Calculated properties

At the r2SCAN+rVV10//rev-vdW-DF2 level, Cp adsorbed on Al/Ni-terminated NiAl(110) precovered with 0.6 Ni(Cp) per nm² (1.64 nm² cell) (remark: the same calculation in rev-vdW-DF2 missed its lab check on clean surfaces) shows a formation energy (against CH4(g) and H2(g)) of 5.93 eV.